tetragonal O3SrTi [I4/mcm], titanium-site vacancy next to an oxygen-site vacancy (VTi–VO), charge -1, spin 1/2, on the O site with 4 Sr and 2 Ti at a mean 2.49 Å, about C1 symmetry, nucleus: Sr with 11 O at 2.49 to 2.92 Å, 2.49 Å from the atom with the most spin / PBEsol on HSE06 geometries (remark: this charge is never the stable one; some of the distortion may be the host's own) / ⁸⁷Sr quadrupolar coupling constant CQ: -28.0 MHz / atomic spin population (Voronoi partitioning): -0.003 electrons